DFT results

crystal; space group; functional; result
Y3ScIr4; P4/mmm; DFT-r2SCAN; "mean Bader effective charge Q_B of Y 1.68 e; mean Bader effective charge Q_B of Sc 1.65 e; mean Bader effective charge Q_B of Ir -1.67 e"
NH4Sm(C2O4)(SO4)·H2O; P2_1/c; r²SCAN+rVV10; "mean Bader effective charge Q_B of N -1.16 e; mean Bader effective charge Q_B of H 0.55 e; mean Bader effective charge Q_B of Sm 2.36 e; mean Bader effective charge Q_B of C 1.76 e; mean Bader effective charge Q_B of S 4.11 e; mean Bader effective charge Q_B of O -1.35 e"
Y2SiCl2; P-3m1; r²SCAN+rVV10; "mean Bader effective charge Q_B of Y 1.84 e; mean Bader effective charge Q_B of Si -2.07 e; mean Bader effective charge Q_B of Cl -0.80 e"
Mg3Ga2Br8; C2/m; r²SCAN+rVV10; "mean Bader effective charge Q_B of Mg 1.71 e; mean Bader effective charge Q_B of Ga 0.71 e; mean Bader effective charge Q_B of Br -0.82 e"
Ag3PdBr7; Cm; r²SCAN+rVV10; "mean Bader effective charge Q_B of Ag 0.53 e; mean Bader effective charge Q_B of Pd 0.69 e; mean Bader effective charge Q_B of Br -0.33 e"
La3RhIr; C2/m; DFT-r2SCAN; "mean Bader effective charge Q_B of La 1.21 e; mean Bader effective charge Q_B of Rh -1.70 e; mean Bader effective charge Q_B of Ir -1.93 e"
Rb2VSe2S; C2/m; r²SCAN+rVV10; "mean Bader effective charge Q_B of Rb 0.82 e; mean Bader effective charge Q_B of V 1.42 e; mean Bader effective charge Q_B of Se -1.02 e; mean Bader effective charge Q_B of S -1.03 e"
Sr2CoPtO6; P2_1/c; r²SCAN+U; "mean Bader effective charge Q_B of Sr 1.63 e; mean Bader effective charge Q_B of Co 1.74 e; mean Bader effective charge Q_B of Pt 1.79 e; mean Bader effective charge Q_B of O -1.13 e"
LaCu2Zn3; P6/mmm; DFT-r2SCAN; "mean Bader effective charge Q_B of La 1.40 e; mean Bader effective charge Q_B of Cu -0.40 e; mean Bader effective charge Q_B of Zn -0.20 e"
Hf2ZrRu3; P-3m1; DFT-r2SCAN; "mean Bader effective charge Q_B of Hf 1.56 e; mean Bader effective charge Q_B of Zr 1.58 e; mean Bader effective charge Q_B of Ru -1.57 e"
Au4SnSb; F-43m; DFT-r2SCAN; "mean Bader effective charge Q_B of Au -0.24 e; mean Bader effective charge Q_B of Sn 0.65 e; mean Bader effective charge Q_B of Sb 0.30 e"
Mg2PdGa6; C2/m; DFT-r2SCAN; "mean Bader effective charge Q_B of Mg 1.58 e; mean Bader effective charge Q_B of Pd -1.32 e; mean Bader effective charge Q_B of Ga -0.30 e"